Al2NbO8Ta [Cm, monoclinic] by GGA-PBE -> average volume per atom 12.3 Å³ per atom
W3MoS8 [P-6m2], +2.25% shear strain between [1-100] and [0001] by GFN1-xTB (tight binding) -> reciprocal of the direction-averaged inverse hole effective mass 0.702 m₀, energy relative to the unstrained structure 0.280 meV per atom, shear stress σs 0.229 GPa
As2CdMgO7 [C2, monoclinic] by GGA-PBEsol -> calculated Eg^dir 2.472 eV
MoNb3S7Se [P3m1, trigonal], +0.5% biaxial strain in the (0001) plane by DFT-LDA -> average volume per atom 18.5 Å³ per atom
Cs2HgGeCl6 [Amm2] by PET-OMAD-S (machine-learned potential) -> modulus of rigidity (Hill average) 10.93 GPa, Hill Young's modulus EH 28.24 GPa
CNRuW [P-6m2, hexagonal], at 3 GPa by PET-OMat-S (machine-learned potential) -> average volume per atom 10.2 Å³ per atom
GaHg2Ni3 [P4/mmm, tetragonal] by GGA-PBE -> density of states within about 0.2 eV of the Fermi energy 0.553 states/eV per atom, modulus of rigidity (Hill average) 33.28 GPa, Hill Young's modulus EH 91.78 GPa, elastic modulus C11 148.9 GPa, elastic modulus C12 123.0 GPa, elastic modulus C13 112.5 GPa
BiO3Ru [R3c, rhombohedral] by SevenNet-0 (machine-learned potential) (remark: doubtful: it relaxed to a cell whose proportions differ from the given one's by over 8%) -> modulus of rigidity (Hill average) 26.53 GPa, Hill Young's modulus EH 73.92 GPa, elastic modulus C11 179.2 GPa, elastic modulus C12 134.5 GPa, elastic modulus C13 94.52 GPa, elastic modulus C33 110.4 GPa
GaIn2Sb3 [Cm, monoclinic] by MACE-MPA-0 (machine-learned potential) (remark: without LO-TO splitting) -> highest phonon wavenumber at q = 0 (without LO–TO splitting) 193 cm^-1
Mo2Ti [Fmmm, orthorhombic], +2% uniaxial strain along [010], other dimensions held by EAM (force field) -> energy relative to the unstrained structure 6.337 meV per atom, uniaxial stress (tension positive) 6.153 GPa
wolframite nickel tungstate by GGA-PBEsol (remark: not the ground state) -> calculated band gap 0.37 eV [observed: band gap = 2.97 eV (wolframite)]
scandium niobate (ScNbO4) [P-4m2, tetragonal] by LAK (remark: doubtful) -> average electron effective mass 0.73 m₀
BiMg2Rb2Sb [P4mm, tetragonal] by PBE+D3(BJ) -> average volume per atom 34.0 Å³ per atom
Bi4SeTe5, sheet, +3.6% uniaxial strain in its plane, at right angles to a shortest lattice vector by GGA-PBEsol -> valence band maximum below the vacuum level 5.38 eV
CdI2-type MgBr2 [P-3m1] by PBE+rVV10L -> modulus of rigidity (Hill average) 9.28 GPa, Hill Young's modulus EH 23.50 GPa, elastic modulus C11 56.45 GPa, elastic modulus C12 15.70 GPa, elastic modulus C13 5.02 GPa
InLiSe [P4/mmm] by GGA-PBEsol -> compression modulus 29 GPa
Ba2O6SnTi [P4mm, tetragonal] by HSEsol -> calculated band gap 3.66 eV
Nb3Ga [Pm-3m] by GGA-PBE -> density of states within about 0.2 eV of the Fermi energy 1.192 states/eV per atom
SSeW [P-6m2, hexagonal] by PBE+D3(BJ) (remark: doubtful) -> orientationally averaged electronic relative permittivity εr,∞ 12.55, static refractive index n(0) averaged over directions 3.542
Li6MgO4 [P6_3mc, hexagonal] by GGA-PBE -> unit cell dimension a 6.770 Å, c lattice constant 5.165 Å, calculated density 2.105 g/cm^3, avg. NN distance rNN 1.911 Å
GaZn [P-6m2, hexagonal] by GGA-PBE (remark: doubtful: it relaxed to a cell whose proportions differ from the given one's by over 8%) -> density of states within about 0.2 eV of the Fermi energy 0.367 states/eV per atom, Fermi velocity averaged over the Fermi surface 14.11 10⁵ m/s
GePt4Si3 [R3m, rhombohedral] by GGA-PBEsol -> calculated density 12.96 g/cm^3, avg. NN distance rNN 2.492 Å, unit cell dimension a 6.957 Å, c lattice constant 8.594 Å, average distance from the Pt site to its 13 nearest neighbors 2.938 Å
CaIrMnP2 [I-4m2, tetragonal] by AM05 (remark: doubtful: it includes the strain energy of another functional's geometry) -> formation enthalpy -0.88 eV/atom
InGaSSe [P-6m2] by MACE-MPA-0+D3(BJ) (machine-learned potential) -> softest optical mode frequency at q = 0 (negative if unstable) 20.82 cm^-1
GeSc2Se2Te2 [I-4m2, tetragonal], +1% biaxial strain in the (001) plane by PET-OMat-S (machine-learned potential) -> energy relative to the unstrained structure 2.150 meV per atom, avg. in-plane stress (+ = tension) 1.263 GPa
AuBi3Cu2 [P-3m1, trigonal] by LAK -> density of states within about 0.4 eV of the Fermi energy 0.448 states/eV per atom
AlB3P4 [Cm, monoclinic] by GFN1-xTB (tight binding) -> average volume per atom 14.3 Å³ per atom
Ta2S5 [I4/mmm] by PET-OMAD-S (machine-learned potential) -> elastic modulus C44 9.09 GPa
Mn2CoNi [Pmmm] by AM05 -> magnetic moment 0.00 Bohr magnetons per atom
α-AlF3 [R-3c] by HSE -> calculated Eg^dir 9.940 eV [observed: band gap = 11.0 eV (approximate value)]
CSiTaW [R3m, rhombohedral] by GGA-PBEsol -> formation enthalpy -0.20 eV/atom
AsSSe2Tl3 [Cm, monoclinic], +2.25% biaxial strain in the (001) plane by rSCAN -> average volume per atom 30.0 Å³ per atom